First-principles data

- cubic hafnium pyrovanadate (Pa-3), element: V: harmonic phonons in HSE06 (as a correction to r²SCAN's) HSE06-calculated single-axis √⟨u²⟩ of V at T = 0 K 0.0386 Å, HSE06-calculated single-axis √⟨u²⟩ of V at T = 298 K 0.087 Å